DFT results

free film of α-PbO2-type (Pbcn) GeO2, Δμ_H2O = -1.0 eV relative to a free H2O molecule at 0 K, bulk and surface energies only | LDA on r2SCAN+rVV10 geometries (remark: the same calculation in r2SCAN+rVV10 missed its lab check; rough under about 2 nm) | thickness below which it is more stable than the rutile (P42/mnm) phase (at that phase's density): 0.65 nm